BaAuSn3 (space group I4mm), neutral vacancy on the barium sublattice, Ba-rich by r²SCAN => E_f 2.98 eV
Ba8Rh2Au3 (space group C2/m), neutral Ba vacancy, site 4i at 0.37 0 0.28, Ba-rich by r²SCAN => E_f 1.75 eV
La2NiO4 (space group Cmce), neutral vacancy on the lanthanum sublattice, La-rich by r2SCAN+U => E_f 9.30 eV
L21 Ru2NbAl, neutral vacancy on the niobium sublattice, Nb-rich by r²SCAN (remark: ends as Ru on Nb's site beside a vacancy of Ru) => E_f 4.74 eV
SrGe(PO4)2 (space group C2/m), neutral O vacancy, site 4i at 0.23 0 0.55, O-rich by r²SCAN => E_f 4.41 eV
orthorhombic CaGeO3 perovskite, neutral vacancy on the calcium sublattice, Ca-rich by r²SCAN => E_f 10.31 eV
Ni5O4(AsO4)2 (space group C2), neutral vacancy on the oxygen sublattice, site 4c at 0.09 0.83 0.86, O-rich by r2SCAN+U => E_f 1.13 eV
La3AlTiS7 (space group P63), neutral vacancy on the sulfur sublattice, site 6c at 0.1 0.58 0.28, S-rich by r²SCAN => E_f 4.01 eV